Compound & Symmetry & Case & Functional & Remark & Result \\
\hline
HfGa intermetallic & Pbcm, no. 57 & r2SCAN structure, axes c < b < a & r2SCAN + SOC & - & Sharvin conductance per unit area through the (111) plane 0.291 ×10¹⁵ S/m² \\
lanthanum nickel antimonide (LaNiSb) & P6₃/mmc, no. 194 & r2SCAN structure & PBEsol & - & Sharvin conductance per unit area through the (0001) plane 0.114 ×10¹⁵ S/m²; Sharvin conductance per unit area through the (101̄0) plane 0.231 ×10¹⁵ S/m²; Sharvin conductance per unit area through the (112̄0) plane 0.227 ×10¹⁵ S/m²; Sharvin conductance per unit area through the (101̄1) plane 0.221 ×10¹⁵ S/m² \\
TaNi2TeSe & Pnma & r2SCAN structure, axes b < a < c & r²SCAN & without dispersion, so weakly bound layers or chains may lie too far apart & Sharvin conductance per unit area through the (111) plane 0.410 ×10¹⁵ S/m² \\
LaMgAg & P-62m & r2SCAN structure & r²SCAN & - & Sharvin conductance per unit area through the (0001) plane 0.578 ×10¹⁵ S/m²; Sharvin conductance per unit area through the (101̄0) plane 0.368 ×10¹⁵ S/m²; Sharvin conductance per unit area through the (112̄0) plane 0.374 ×10¹⁵ S/m²; Sharvin conductance per unit area through the (101̄1) plane 0.538 ×10¹⁵ S/m² \\
Ca₂In intermetallic & Pnma, no. 62 & r2SCAN structure, axes b < a < c & HSE06 & - & Sharvin conductance per unit area through the (111) plane 0.182 ×10¹⁵ S/m² \\
Mg₅Hg₃ intermetallic & P6₃/mcm, no. 193 & r2SCAN structure & PBEsol & - & Sharvin conductance per unit area through the (0001) plane 0.495 ×10¹⁵ S/m²; Sharvin conductance per unit area through the (101̄0) plane 0.447 ×10¹⁵ S/m²; Sharvin conductance per unit area through the (112̄0) plane 0.448 ×10¹⁵ S/m²; Sharvin conductance per unit area through the (101̄1) plane 0.487 ×10¹⁵ S/m² \\
YNi2Si2 & I4/mmm & r2SCAN structure & HSE06 & - & Sharvin conductance per unit area through the (001) plane 0.830 ×10¹⁵ S/m²; Sharvin conductance per unit area through the (100) plane 0.664 ×10¹⁵ S/m²; Sharvin conductance per unit area through the (110) plane 0.635 ×10¹⁵ S/m²; Sharvin conductance per unit area through the (101) plane 0.715 ×10¹⁵ S/m²; Sharvin conductance per unit area through the (111) plane 0.665 ×10¹⁵ S/m² \\
LaPdCd₂ intermetallic & Cmcm, no. 63 & r2SCAN structure, axes a < c < b & HSE06 & - & Sharvin conductance per unit area through the (111) plane 0.403 ×10¹⁵ S/m² \\